Calculated properties

[PBEsol ΔSCF on r2SCAN+rVV10 geometries] Ru(0001) with 1 ML of H in fcc sites, surface Ru atom (bonded to 2 H and 9 Ru; level with the adsorbate-free surface's top heavy atom; one of 3 alike) beside reacted NEt3 (turned into C6H16N (with H from the slab, with no bond to the surface)), surface concentration Γ = 0.99 nm⁻² (remark: its lab check passed, but had no case like this; other products may be lower): E_B(Ru 3d5/2) (E_F = 0, calibrated to one experimental line) = 279.72 eV, Ru 3d5/2 CLS relative to the substrate component = -0.28 eV
[PBEsol ΔSCF on r2SCAN+rVV10 geometries] bare RuAl (110) substrate, surface Ru atom (bonded to 6 Al and 4 Ru, and to C of the adsorbate; 0.1 Å above the adsorbate-free surface's top heavy atom; one of 2 alike) beside intact adsorbed CoCp(CO)2, surface concentration Γ = 1.00 nm⁻² (remark: its lab check passed, but had no case like this; its calibration, in a metal, may not carry over): E_B(Ru 3d5/2) (E_F = 0, calibrated to one experimental line) = 279.10 eV